Calculated properties

Task: estimate the GGA-PBEsol result for YGaH (Cmcm).
Answer: electron-phonon resistivity at 300 K 22.6 μΩ·cm

Task: estimate the r²SCAN, of the electrons alone, at long wavelengths result for Ra2BiF7 (Cm).
Answer: refractive index n 1.607 and birefringence magnitude 0.035

Q: What does r²SCAN give for Li2PtSi (P42/mmc)?
A: The ratio of the two largest principal plasma energies (smaller/larger) is 0.81, the imaginary part of the interband dielectric function averaged over 800–2500 nm is 21.6, the average 700–1350 nm optical absorption per particle volume for a small spherical nanoparticle in water is 6.7 μm² per μm³ and the average 400–700 nm optical absorption per particle volume for a small spherical nanoparticle in water is 19.1 μm² per μm³.

Q: What does a calculation of effective masses (r²SCAN on HSE06's structure, without spin-orbit coupling) give for Na$_3$AuO (No. 221)?
A: The direction-averaged hole mass is 1.36 m0, the electron DOS mass is 0.66 m0, the minimum directional electron effective mass is 0.29 m0, the maximum directional electron effective mass is 0.29 m0, the interband spacing to the next-higher band at the electron band edge is 4.21 eV and the hole DOS mass is 2.76 m0.

Q: What does r²SCAN+rVV10 give for NbZnSb (No. 129)?
A: The average volume per atom is 19.1 Å^3/atom.

Task: estimate the r²SCAN+D4 result for PSeBr (P21/c).
Answer: E$_f$ -0.20 eV/atom

Q: What does r²SCAN give for InPaO$_4$ (No. 166)?
A: The static dielectric constant κ is 25.3.

Q: What does r²SCAN give for K2AgPS4 (I-4)?
A: The net magnetization is 0.00 μB per atom.

Q: What does derived from a calculation of effective masses (r²SCAN on HSE06+D3's structure, without spin-orbit coupling) give for HfSnTe4 (Cmc21)?
A: The r2SCAN hole effective mass averaged in the layer plane is 0.36 m0.

Task: estimate the r²SCAN result for sodium orthophosphate (Na$_3$PO$_4$) (No. 161) (remark: without LO-TO splitting).
Answer: top zone-centre optical mode 1042 1/cm

Q: What does HSE give for CsLa$_2$CuTeSe$_3$ (No. 63)?
A: The theoretical band gap is 1.97 eV.

Q: What does optB86b-vdW give for KSnN (No. 186)?
A: The theoretical band gap is 1.18 eV.

Q: What does r²SCAN give for NaTi2Ni3Bi3 (Imm2)?
A: The net magnetization is 0.00 μB per atom.

Q: What does GGA-PBEsol give for TiCoIrBe (F-43m)?
A: The electron-phonon resistivity at 300 K is 12.5 μΩ·cm.

Q: What does r²SCAN give for LiPdPtBe (No. 216)?
A: The volumetric mass density is 11.31 g/cm3, the decomposition energy (negative if stable) is 5 meV atom⁻¹, the E$_{coh}$ is 4.42 eV/atom and the density of states at the Fermi level is 0.22 per eV per atom.

Task: estimate the r²SCAN with independent particles and HSE06's gap, where absorption reaches 1 per μm result for Zn$_4$P$_2$Se (No. 119) (gap: HSE06, wavelength: 589, thickness: 500).
Answer: threshold energy hν for an absorption coefficient of 1 per micron 1.39 eV

Task: estimate the r²SCAN result for Sc3FeC4 (Immm).
Answer: volumetric mass density 4.41 g/cm3, decomposition energy (negative if stable) -14 meV atom⁻¹, E$_{coh}$ 6.40 eV/atom and density of states at the Fermi level 0.40 per eV per atom

Q: What does GGA-PBEsol give for YAlSn$_2$ (No. 123)?
A: The net magnetization is 0.00 μB per atom.

Task: estimate the HSE result for MoSBr (No. 216).
Answer: theoretical minimum direct band gap 1.81 eV

Task: estimate the r²SCAN result for GeSiHI (No. 156).
Answer: volumetric mass density 3.77 g/cm3, decomposition energy (negative if stable) 118 meV atom⁻¹ and E$_{coh}$ 3.07 eV/atom

Q: What does HSE give for KNaTiO$_3$ (No. 15) (remark: without LO-TO splitting)?
A: The top zone-centre optical mode is 820 1/cm.

Q: What does r²SCAN+D3 give for Ba3N (P63/mcm)?
A: The E$_f$ is -0.47 eV/atom.

Task: estimate the PBEsol, for the best-conducting or the mean polarisation result for CaZn2Al2 (I4/mmm) (wavelength: 633, thickness: 10).
Answer: lowest plasmon energy for the electric field along the most conductive direction or averaged over directions 12.65 eV

Task: estimate the HSE result for BaMg$_2$BiSb (No. 63).
Answer: theoretical minimum direct band gap 0.98 eV

Q: What does GGA-PBEsol give for Zr$_3$TiN$_4$ (No. 221)?
A: The average volume per atom is 11.3 Å^3/atom.

Q: What does r²SCAN+rVV10 give for ZnSb$_2$ (No. 96)?
A: The static dielectric constant κ is 26.3.

Task: estimate the HSE result for cubic lanthanum(III) hydride.
Answer: E$_f$ -0.66 eV/atom

Task: estimate the r²SCAN result for CaPt4Si4 (I422).
Answer: net magnetization 0.00 μB per atom

Task: estimate the GGA-PBEsol result for Dy2NiAs2 (R-3m).
Answer: full-QHA α$_V$/3 at 300 K (PBEsol) 10.1 10⁻⁶/K, PBEsol thermal expansion mode cancellation ratio −α$_{neg}$/α$_{pos}$ at 300 K 6 % and absolute value of the mean linear thermal expansion coefficient at 300 K (PBEsol) 9.6 10⁻⁶/K

Q: What does HSE give for CsHgI$_3$ (No. 25)?
A: The theoretical band gap is 2.17 eV.

Q: What does r²SCAN+rVV10 give for LiAgI$_2$ (No. 33)?
A: The average volume per atom is 33.2 Å^3/atom.

Q: What does HSE give for CaSi(BO3)2 (R-3)?
A: The net magnetization is 0.00 μB per atom.